DFT results

Crystal; Symmetry; Case; Functional; Remark; Cell volume per atom [Å³ per atom]
ordered Sc2In0.5Al0.5; P-6m2; -; r2SCAN+SOC; -; 22.2
calcium nitride fluoride (Ca2NF); Fd-3m; -; r²SCAN; -; 15.3
MoNbS8Ta2; Pmm2; -; r2SCAN+rVV10; -; 19.3
C6Si5Sn; P3m1; -; PET-OMAD-S (machine-learned potential); -; 11.2
AlGaNP; P3m1; -; B1WC; -; 15.2
Ge3Si; Pmma; -; BLYP; -; 24.5
Y2Sc2AlN5; R3m; +1% uniaxial strain along [1-100]; CAM-B3LYP+SOC; -; 12.1
Ti2CoAl2; I4mm; -; SevenNet-l3i5 (machine-learned potential); doubtful: it relaxed to a cell whose proportions differ from the given one's by over 8%; 14.6
CdGe2MgP4; I-4; -; LDA; -; 21.4
Co2Si2Zn; P4/mbm; -; r²SCAN; -; 11.4
YAgZn; P-6m2; -; PET-OMAD-S (machine-learned potential); -; 20.2
Sc2AlF9; P-3m1; -; PBEsol; -; 14.6
CuPtSrZn; R3m; +0.8% strain applied along the [1-100] axis; PBEsol; -; 21.0
AgGeHgNaSSe3; P1; (010) biaxial strain, ε = -1%; PBEsol; -; 25.6
WPd3; I4/mmm; -; HISS; -; 14.5
Pt5SSc; P4/mmm; -; SevenNet-l3i5 (machine-learned potential); -; 16.0